Calculated properties

Compound & Space group & Case & Functional & Remark & Result & experimental value \\
\hline
Sr3Ag2Zn2P4 & P-3m1 & Se substituting for P (4-fold site), 1 in 16 & HSE06 & - & substitution energy E_sub -0.33 eV & - \\
Nb3WS8 & #8 & neutral missing S atom (site 7 of 8), 36-atom cell & r2SCAN-L & - & DOS within ~0.4 eV of EF 0.520 states/eV per atom & - \\
Fr2NbBr6 & #225 & (110) facet, 11.4 Å film & r2SCAN+SOC & - & work function 4.29 eV & - \\
barium metatitanate (BaTiO3) & #38 & Y-on-Ba substitution, 1 in 8 & HSE06 & - & calculated maximum bandgap in the neighbourhood of the Fermi energy 3.573 eV; calculated HOMO-LUMO gap 0.000 eV & undoped BaTiO3 (tetragonal, P4mm): band gap 3.2 eV \\
Pb3SnSe2Te2 & #99 & - & r2SCAN+rVV10 & - & cell length a 4.437 angstrom; cell length c 12.80 angstrom & - \\
RuNi3Cu2 & #156 & (11-20) facet, 3.8 Å film & HISS & doubtful: it includes the strain energy of another functional's geometry & surface energy σ 1.58 J m⁻² & - \\
Pb3SnSeTe3 & #99 & - & HISS & - & calculated maximum bandgap in the neighbourhood of the Fermi energy 0.388 eV; calculated HOMO-LUMO gap 0.388 eV & - \\
CuAuSn & #216 & (110) facet, 6.4 Å film & HSEsol & doubtful: it includes the strain energy of another functional's geometry & surface energy σ 0.91 J m⁻² & - \\
BaInGe & #156 & - & r²SCAN & - & cell length a 4.586 angstrom; cell length c 5.227 angstrom; density ρ 5.664 g/cm^3; mean NN distance 2.962 angstrom; minimum interatomic distance 2.718 angstrom & - \\
Al7P6As & #160 & neutral missing P atom (site 3 of 6), 56-atom cell & r²SCAN & - & average outward displacement of the defect's nearest neighbors -0.151 angstrom; max. displacement of host atoms 0.388 angstrom & - \\
AlB2-type yttrium diboride & - & Na-on-Y substitution, 1 in 8 & r2SCAN+D3(BJ)-ATM+SOC & - & substitution energy E_sub 2.98 eV & - \\
VFeIrPt & #47 & Co-on-Fe substitution, 1 in 8 & r²SCAN & doubtful & substitution energy E_sub 0.36 eV & - \\
Mn3Ga4 & #166 & (0001) facet, 6.5 Å film & PBEsol & - & mean NN distance 2.505 angstrom; slab thickness between the outermost nuclei 5.126 angstrom; minimum interatomic distance 2.462 angstrom & - \\
La8PdSn2 & - & (001) film, about 13 Å thick (on the ordered crystal's own axes), with Lu for the outermost La & PBEsol & - & work function 3.25 eV & - \\
Ba2Sc2Sb2P & #139 & - & HSE06 & - & calculated E_gap 0.00 eV & - \\
MgCdZn2Se4 & Cm & (010) surface, 10.3 Å film & HSE06 & - & electron affinity 3.63 eV & - \\